First-principles data

crystal	symmetry	case	functional	remark	result	experiment
InAl3O6	Pbcn	-	r²SCAN	-	ΔH_f -2.86 eV per atom	-
Pt3O4	Cmmm	-	r²SCAN	-	ΔH_f -0.53 eV per atom	Pt3O4 (phase not stated): formation enthalpy = -163 kJ/mol (298 K)
triclinic Mn4Al11	-	(0 1 1) facet	r²SCAN	-	E_surf 1.47 J/m²	-
CaSmAlTiO6	No. 7	(0 1 0) facet	r²SCAN	4f levels left out	ionization potential (IP) 6.48 eV	-
NbS4	No. 2	-	r2SCAN+rVV10	-	D_calc 3.41 g/cc; energy of cohesion 4.57 eV per atom	NbS4 (amorphous): density = 3.38 g/cm³ (mechanochemically prepared powder, gas pycnometry)
SrCo3(P2O7)2	No. 14	-	r2SCAN+U	-	bulk modulus 98 GPa	-
Ti4MoNi3	No. 25	-	r²SCAN	-	ΔH_f -0.17 eV per atom	-
CaIrO3F	No. 29	-	r²SCAN	-	ΔH_f -2.09 eV per atom	-